{"compound": "Ir₃Co", "space_group": "I4/mmm, No. 139", "method": "vdW-DF-cx", "magnetization M [μB per atom]": 0.22}